Formula	Space group	System	Method	Remark	Result
C7H10O5	P2_1, monoclinic	at 1.5 GPa	rVV10	doubtful	mh* (harmonic average over directions) 6.641 m₀
AgBGeS4	I-4, tetragonal	-	vdW-DF-cx	-	mh* (harmonic average over directions) 1.645 m₀
HfH2S2	C2/m, monoclinic	-	rev-vdW-DF2	doubtful	mh* (harmonic average over directions) 0.378 m₀
orthorhombic barium disilicide	-	-	r2SCAN meta-GGA	-	mh* (harmonic average over directions) 0.529 m₀
AgCN (silver cyanide)	P6mm, hexagonal	-	rev-vdW-DF2	-	mh* (harmonic average over directions) 1.339 m₀; elastic stiffness coefficient c11 19.62 GPa; elastic stiffness coefficient c12 5.77 GPa; elastic stiffness coefficient c13 4.05 GPa; elastic stiffness coefficient c33 490.5 GPa
InC4O2F2	P-1, triclinic	-	DFT (PBEsol)	doubtful	mh* (harmonic average over directions) 1.067 m₀
BaSr2Sc2O6	I4/mmm	-	r2SCAN meta-GGA	-	mh* (harmonic average over directions) 1.367 m₀
C11H13ClN2O	P-1, triclinic	-	r2SCAN+D3(BJ)	doubtful	mh* (harmonic average over directions) 5.292 m₀
Cd2Zn2SeTe3	P3m1	-	r2SCAN meta-GGA	-	mh* (harmonic average over directions) 0.246 m₀
ordered Cd0.125Hg0.125Zn0.75Te	Cm, monoclinic	uniaxial [010] strain of -3%	DFT (PBEsol)	-	mh* (harmonic average over directions) 0.183 m₀; energy difference ΔE with respect to the unstrained lattice 4.999 meV/atom; uniaxial stress σ (positive in tension) -1.771 GPa
BeCd3SSe3	P3m1, trigonal	-	DFT (PBEsol)	-	mh* (harmonic average over directions) 0.245 m₀; elastic stiffness coefficient c11 56.04 GPa; elastic stiffness coefficient c12 54.78 GPa; elastic stiffness coefficient c13 43.41 GPa; elastic stiffness coefficient c33 120.0 GPa
GaMg2SbN4	Pmn2_1, orthorhombic	-	vdW-DF2	doubtful	mh* (harmonic average over directions) 0.663 m₀
TiSiO4 (titanium orthosilicate)	I4_1/a, tetragonal	-	DFT (PBEsol)	doubtful	mh* (harmonic average over directions) 1.382 m₀
CI3F3Ge	C2/m, monoclinic	-	r2SCAN+D3(BJ)-ATM	-	mh* (harmonic average over directions) 2.552 m₀
TiSnO3	Amm2, orthorhombic	-	DFT (PBEsol)	-	mh* (harmonic average over directions) 0.435 m₀
hafnon (hafnium silicate)	-	-	DFT (PBEsol)	-	mh* (harmonic average over directions) 2.235 m₀